Relaxed structures from a DFT study of In on Ta's site at the 1/2⟨111⟩ edge dislocation in Ta (Im-3m)

They can include metastable forms and reference structures, such as a clean host or a free molecule. Learned potentials proposed many of the starting structures, and made any amorphous part.

The defect in the perfect supercell (InTa215), relaxed in PBEsol with the first 40 atoms held:
216
Lattice="22.7373 0 0 11.3687 20.8855 4.0194 0 0 8.0389" pbc="T T T"
Ta 14.211 0 0
Ta 15.158 0 2.68
Ta 15.158 9.283 2.68
Ta 9.474 13.924 2.68
Ta 12.316 13.924 2.68
Ta 15.158 13.924 2.68
Ta 18 13.924 2.68
Ta 14.211 2.321 4.019
Ta 14.211 6.962 4.019
Ta 14.211 11.603 4.019
Ta 22.737 16.244 4.019
Ta 25.58 16.244 4.019
Ta 28.422 16.244 4.019
Ta 13.263 0 5.359
Ta 13.263 9.283 5.359
Ta 10.421 13.924 5.359
Ta 13.263 13.924 5.359
Ta 16.106 13.924 5.359
Ta 18.948 13.924 5.359
Ta 24.632 18.565 5.359
Ta 27.474 18.565 5.359
Ta 12.316 11.603 6.699
Ta 15.158 11.603 6.699
Ta 20.843 16.244 6.699
Ta 23.685 16.244 6.699
Ta 26.527 16.244 6.699
Ta 29.369 16.244 6.699
Ta 14.211 9.283 8.039
Ta 11.369 13.924 8.039
Ta 14.211 13.924 8.039
Ta 17.053 13.924 8.039
Ta 25.58 18.565 8.039
Ta 13.263 11.603 9.379
Ta 16.106 11.603 9.379
Ta 21.79 16.244 9.379
Ta 24.632 16.244 9.379
Ta 27.474 16.244 9.379
Ta 30.316 16.244 9.379
Ta 23.685 18.565 10.719
Ta 26.527 18.565 10.719
Ta 5.681 0.003 0.003
Ta 8.529 -0.001 0.001
Ta 11.37 -0.001 0
Ta 17.052 0 0
Ta 19.896 0.002 0
Ta 4.741 2.312 1.344
Ta 7.571 2.32 1.342
Ta 10.418 2.317 1.341
Ta 13.265 2.32 1.34
Ta 16.103 2.32 1.339
Ta 18.944 2.319 1.342
Ta 21.788 2.318 1.342
Ta 4.737 6.961 1.34
Ta 7.569 6.957 1.34
Ta 10.418 6.963 1.342
Ta 13.265 6.962 1.34
Ta 18.944 6.966 1.341
Ta 21.787 6.968 1.343
Ta 1.874 2.243 1.376
Ta 24.609 7.035 1.372
Ta 23.682 4.641 2.648
Ta 3.788 0.005 2.673
Ta 9.475 -0.001 2.679
Ta 12.314 0 2.679
Ta 18.001 0 2.679
Ta 20.839 0.001 2.679
Ta 6.64 4.639 2.673
Ta 9.474 4.64 2.686
Ta 12.318 4.641 2.679
Ta 15.158 4.641 2.68
Ta 18.003 4.643 2.681
Ta 20.848 4.641 2.675
Ta 6.641 9.289 2.684
Ta 9.476 9.282 2.679
Ta 12.314 9.282 2.679
Ta 17.999 9.284 2.68
Ta 20.837 9.286 2.68
Ta 23.675 9.308 2.691
Ta 26.528 9.277 2.673
Ta 20.841 13.926 2.681
Ta 23.684 13.926 2.682
Ta 29.37 13.923 2.679
Ta 3.818 4.638 2.768
Ta 2.842 2.313 4.021
Ta 5.677 2.324 4.021
Ta 8.526 2.319 4.02
Ta 11.371 2.321 4.019
Ta 17.051 2.321 4.018
Ta 19.897 2.321 4.019
Ta 22.745 2.326 4.019
Ta 5.676 6.956 4.02
Ta 8.525 6.961 4.02
Ta 11.37 6.961 4.02
Ta 17.051 6.962 4.019
Ta 19.896 6.964 4.018
Ta 22.745 6.959 4.018
Ta 25.579 6.97 4.017
Ta 8.527 11.603 4.017
Ta 11.37 11.604 4.02
Ta 17.051 11.606 4.018
Ta 19.893 11.605 4.021
Ta 22.735 11.606 4.019
Ta 25.578 11.602 4.02
Ta 28.42 11.605 4.018
Ta 11.367 16.243 4.021
Ta 14.211 16.241 4.018
Ta 17.053 16.242 4.019
Ta 19.894 16.247 4.02
Ta 31.264 16.245 4.019
Ta 14.21 20.877 4.018
Ta 24.603 4.645 5.27
Ta 27.485 9.31 5.346
Ta 1.894 0.005 5.366
Ta 10.422 -0.002 5.358
Ta 16.107 0.001 5.36
Ta 18.946 0.001 5.359
Ta 4.739 4.641 5.389
Ta 7.573 4.641 5.364
Ta 10.419 4.639 5.358
Ta 13.264 4.642 5.358
Ta 16.104 4.642 5.359
Ta 18.948 4.643 5.353
Ta 21.782 4.643 5.365
Ta 7.582 9.281 5.359
Ta 10.421 9.282 5.359
Ta 16.107 9.283 5.36
Ta 18.947 9.283 5.359
Ta 21.779 9.291 5.35
Ta 24.634 9.277 5.366
Ta 7.581 13.925 5.359
Ta 21.79 13.925 5.36
Ta 24.632 13.927 5.361
Ta 27.475 13.925 5.356
Ta 10.42 18.565 5.358
Ta 13.263 18.557 5.356
Ta 16.107 18.559 5.358
Ta 18.948 18.565 5.359
Ta 21.791 18.564 5.359
Ta 30.314 18.563 5.36
Ta 3.814 2.247 6.667
Ta 6.635 2.314 6.696
Ta 9.478 2.316 6.697
Ta 12.319 2.32 6.7
Ta 15.156 2.321 6.698
Ta 18.004 2.32 6.696
Ta 20.852 2.325 6.699
Ta 23.684 2.321 6.698
Ta 6.633 6.964 6.696
Ta 9.477 6.963 6.697
Ta 12.319 6.963 6.699
Ta 15.156 6.963 6.699
Ta 18.003 6.966 6.697
Ta 20.851 6.962 6.696
Ta 23.68 6.97 6.694
Ta 26.546 7.039 6.662
Ta 6.633 11.602 6.7
Ta 9.476 11.605 6.698
Ta 18 11.603 6.7
Ta 20.842 11.603 6.699
Ta 23.684 11.609 6.7
Ta 26.527 11.611 6.702
Ta 9.472 16.242 6.699
Ta 12.315 16.243 6.702
Ta 15.159 16.241 6.697
Ta 18.001 16.243 6.698
Ta 12.306 20.858 6.712
Ta 18.011 20.877 6.708
Ta 0.002 0.005 8.037
In 2.842 4.641 8.038
Ta 5.767 4.635 8.041
Ta 8.556 4.64 8.043
Ta 11.37 4.641 8.037
Ta 14.211 4.641 8.039
Ta 17.051 4.642 8.04
Ta 19.865 4.643 8.034
Ta 22.654 4.646 8.036
Ta 5.683 9.277 8.04
Ta 8.526 9.281 8.039
Ta 11.369 9.283 8.038
Ta 17.052 9.284 8.039
Ta 19.893 9.283 8.038
Ta 22.74 9.28 8.036
Ta 25.58 9.291 8.04
Ta 8.527 13.923 8.04
Ta 19.896 13.921 8.038
Ta 22.738 13.926 8.04
Ta 25.579 13.927 8.04
Ta 28.423 13.925 8.038
Ta 11.37 18.563 8.041
Ta 14.212 18.566 8.039
Ta 17.055 18.561 8.038
Ta 19.897 18.563 8.037
Ta 22.739 18.562 8.04
Ta 28.42 18.564 8.038
Ta 31.263 18.565 8.041
Ta 16.103 6.963 9.378
Ta 7.58 11.603 9.376
Ta 10.422 11.603 9.379
Ta 18.946 11.605 9.38
Ta 21.788 11.604 9.373
Ta 24.633 11.611 9.375
Ta 27.476 11.607 9.377
Ta 10.421 16.244 9.379
Ta 13.264 16.242 9.379
Ta 16.106 16.242 9.376
Ta 18.949 16.242 9.378
Ta 16.115 20.86 9.367
Ta 18.954 20.882 9.378
Ta 33.149 20.879 9.374
Ta 26.527 13.926 10.718
Ta 12.315 18.561 10.72
Ta 15.157 18.557 10.722
Ta 18.002 18.564 10.723
Ta 20.844 18.562 10.718
Ta 29.368 18.565 10.719
Ta 32.21 18.565 10.721
